With HSE06 hybrid DFT, we obtain for MgSc2N (P63/mmc) (-1.5% biaxial strain in the (0001) plane) a density of states within about 0.2 eV of the Fermi level of 0.674 states/eV per atom.
With DFT (PBEsol), we obtain for MnCo₂PtNi₄ (P4/mmm) a density of states within about 0.2 eV of the Fermi level of 1.398 states/eV per atom, a spin polarisation near the Fermi level of -35.30 %, a largest spin moment on one atom of 2.884 μB, an orbital moment of the most magnetic element of 0.013 μB, a shear modulus (Hill average) of 103.4 GPa and a Young's modulus (Hill average) of 266.7 GPa.
Calculations on Cd₂PtSn (Cmc2₁) (+1% strain applied along the [001] axis) with MVS yield a density of states within about 0.2 eV of the Fermi level of 0.322 states/eV per atom.
With HSE06 hybrid DFT, we obtain for TiPdSi (P4/nmm) a density of states within about 0.2 eV of the Fermi level of 0.534 states/eV per atom.
With TM, we obtain for FePd7 (Fm-3m) (+2.25% biaxial strain in the (110) plane) a density of states within about 0.2 eV of the Fermi level of 1.213 states/eV per atom, a spin polarisation near the Fermi level of -41.53 % and a largest spin moment on one atom of 3.381 μB.
Calculations on Fe₂NiB₂ (P4/mbm) with DFT-LDA yield a density of states within about 0.2 eV of the Fermi level of 0.806 states/eV per atom, a spin polarisation near the Fermi level of -26.70 % and a largest spin moment on one atom of 0.971 μB.
With DFT (PBEsol), we obtain for MoRh₆Sn (P4/mmm) ((001)-plane biaxial strain: +2%, cell clamped out of plane) a density of states within about 0.2 eV of the Fermi level of 0.688 states/eV per atom, an energy relative to the unstrained cell of 19.82 meV/atom and a mean in-plane stress, positive in tension of 10.53 GPa.
Calculations on Hf₂Co₇ (C2/m) with DFT (PBEsol) yield a density of states within about 0.2 eV of the Fermi level of 1.414 states/eV per atom, a spin polarisation near the Fermi level of -55.09 % and a largest spin moment on one atom of 1.194 μB.
With r2SCAN meta-GGA, we obtain for TaCr8 (I4/mmm) (+2.25% shear strain between [100] and [001]) a density of states within about 0.2 eV of the Fermi level of 0.557 states/eV per atom, an energy relative to the unstrained cell of 1.673 meV/atom and a shear stress of 1.965 GPa.
Calculations on SeTe (C2/m) ((001)-plane biaxial strain: +2%) with r2SCAN+rVV10 yield a density of states within about 0.2 eV of the Fermi level of 0.303 states/eV per atom and a mean Fermi velocity of 7.803 10⁵ m/s.
Calculations on Ba2RuZnO6 (I4/mmm) (on the lattice of Sr2RuZnO6) with r2SCAN+D3(BJ)-ATM yield a density of states within about 0.2 eV of the Fermi level of 0.477 states/eV per atom, a spin polarisation near the Fermi level of 100 % and a largest spin moment on one atom of 1.146 μB.
With DFT (PBEsol), we obtain for SrRh₄P₃ (P4/mmm) (+1.2% shear, axes [110] and [001]) a density of states within about 0.2 eV of the Fermi level of 0.344 states/eV per atom, an energy relative to the unstrained cell of 0.360 meV/atom and a shear stress of 0.601 GPa.
With r2SCAN+rVV10, we obtain for AlBSb₂ (R3m) a density of states within about 0.2 eV of the Fermi level of 0.026 states/eV per atom.
Calculations on Ba₂InSbP (P2₁/m) (under an applied pressure of 1 GPa) with HSE06 hybrid DFT yield a density of states within about 0.2 eV of the Fermi level of 0.348 states/eV per atom.
Calculations on HfZr₂S₃Te₃ (Cm) ((001)-plane biaxial strain: -2.4%) with r2SCAN+D3(BJ) yield a density of states within about 0.2 eV of the Fermi level of 0.157 states/eV per atom, an energy relative to the unstrained cell of 11.54 meV/atom and a mean in-plane stress, positive in tension of -2.850 GPa.
Calculations on Ta₃Ir₂PdGaAlIn (Pm) (+1.5% strain applied along the [001] axis) with SCAN yield a density of states within about 0.2 eV of the Fermi level of 0.442 states/eV per atom.
Calculations on Pb₃MgO (Pm-3m) with DFT-LDA (remark: doubtful) yield a density of states within about 0.2 eV of the Fermi level of 0.391 states/eV per atom.
With r2SCAN meta-GGA, we obtain for Ga5N3PAs (R3m) (remark: doubtful) a density of states within about 0.2 eV of the Fermi level of 0.040 states/eV per atom.
With WC, we obtain for a two-dimensional (2D) nanosheet of MoReSe₄ (uniaxial Δa/a0 = +0.5%, with a the shortest lattice vector) a density of states within about 0.2 eV of the Fermi level of 0.429 states/eV per atom, an energy relative to the unstrained cell of 0.347 meV/atom and a uniaxial stress, positive in tension of 0.444 N/m.
Calculations on Pd₂Pt₆Zr (Imm2) with DFT (PBEsol) yield a density of states within about 0.2 eV of the Fermi level of 0.882 states/eV per atom.
With DFT (PBEsol), we obtain for B20 chromium monogermanide (P2₁3) (parallel magnetic moments) a density of states within about 0.2 eV of the Fermi level of 0.987 states/eV per atom, a spin polarisation near the Fermi level of 27.30 % and a largest spin moment on one atom of 0.672 μB.
Calculations on ordered AgSbSe₀.₅S₂.₅ (Cm) with r2SCAN meta-GGA yield a density of states within about 0.2 eV of the Fermi level of 0.470 states/eV per atom.
Calculations on YZr₂Co₄Zn (R-3m) with TM yield a density of states within about 0.2 eV of the Fermi level of 0.589 states/eV per atom, a spin polarisation near the Fermi level of 21.14 % and a largest spin moment on one atom of 0.911 μB.
With PBEsol+SOC, we obtain for Si₂CGe (Pmc2₁) ((100)-plane biaxial strain: -1.5%) a density of states within about 0.2 eV of the Fermi level of 0.062 states/eV per atom.
With LDA+U, we obtain for CoF3 (Pm-3m) a density of states within about 0.2 eV of the Fermi level of 0.614 states/eV per atom, a mean Fermi velocity of 2.191 10⁵ m/s, a spin polarisation near the Fermi level of -99.82 % and a largest spin moment on one atom of 3.246 μB. In experiments on CoF3 (rhombohedral VF3 type, R-3c), the ordered moment is 4.4 μB (for Co, neutron diffraction).
With MS-PBEl, we obtain for Pt3Ni3GeSi2 (I-4m2) (at 6 GPa) a density of states within about 0.2 eV of the Fermi level of 0.305 states/eV per atom.
Calculations on TiZnAl (P63/mmc) with DFT-LDA yield a density of states within about 0.2 eV of the Fermi level of 0.401 states/eV per atom.
With optB88-vdW, we obtain for Au₅Zn₃ (P4/mmm) ((001)-plane biaxial strain: +1.5%) a density of states within about 0.2 eV of the Fermi level of 0.241 states/eV per atom.
With HSE06 hybrid DFT, we obtain for Zr2MnZn (P4/mmm) (at 2.5 GPa) a density of states within about 0.2 eV of the Fermi level of 0.615 states/eV per atom and a mean Fermi velocity of 3.656 10⁵ m/s.
Calculations on Cu₄LiAl (C2/m) (-1% strain applied along the [001] axis) with HISS (remark: doubtful: it relaxed to a cell whose proportions differ from the given one's by over 8%) yield a density of states within about 0.2 eV of the Fermi level of 0.226 states/eV per atom, an energy relative to the unstrained cell of 0.300 meV/atom and a uniaxial stress, positive in tension of -0.835 GPa.
Calculations on tantalum(IV) selenide (R-3m) ((0001)-plane biaxial strain: +0.8%) with optB88-vdW yield a density of states within about 0.2 eV of the Fermi level of 0.593 states/eV per atom and a mean Fermi velocity of 4.545 10⁵ m/s.
Calculations on NiH₃ (Pm-3m) with rMS-RPBEl yield a density of states within about 0.2 eV of the Fermi level of 0.221 states/eV per atom and a mean Fermi velocity of 5.986 10⁵ m/s.